## the reaction cyclo[C(C(C)(CH))CHCHC(CH2)CHCH]* → cyclo[C(C(C)2)CHCHC(CH2)CHCH]* + H* on Ru(0001)
harmonic transition-state theory on rev-vdW-DF2 results
remark: this method missed its lab check on barriers
200 °C forward rate constant, log10(k/s⁻¹): 9.3
300 °C forward rate constant, log10(k/s⁻¹): 10.0
400 °C forward rate constant, log10(k/s⁻¹): 10.5
log10 of the reverse rate constant in s⁻¹ at 300 °C, per site at unit coverages: 8.2

## dissociation of adsorbed CpH into adsorbed Cp and H on Mo(111)
harmonic transition-state theory on r²SCAN+rVV10//rev-vdW-DF2 results
remark: the same calculation in rev-vdW-DF2 missed its lab check on barriers
200 °C forward rate constant, log10(k/s⁻¹): 9.7
300 °C forward rate constant, log10(k/s⁻¹): 10.4
400 °C forward rate constant, log10(k/s⁻¹): 10.8
log10 of the reverse rate constant in s⁻¹ at 300 °C, per site at unit coverages: 2.8
log10 of the reaction probability per gas-surface collision at 300 °C: 0.0